Simulation summary

| compound | symmetry | theory | remark | result |
|---|---|---|---|---|
| WMo2S5Te | P3m1 | SevenNet-l3i5+D3(BJ) (machine-learned potential) | - | lowest optical phonon at the zone centre (negative if imaginary) 17.82 cm⁻¹ |
| SrRuGa | P4/nmm | MACE-MPA-0 (machine-learned potential) | without LO-TO splitting | highest zone-center phonon frequency 219 cm-1 |
| Ba2SrO3 | Cmcm | DD-r²SCANH | - | calculated band gap 5.0 eV |
| tetragonal Pt2AgCu | P4mm, no. 99 | r2SCAN | doubtful: the average over energy may be far from the value at the Fermi level itself, and can even change the other way | density of states within about 0.2 eV of the Fermi level 0.740 states/eV per atom; mean Fermi velocity 4.600 10⁵ m/s |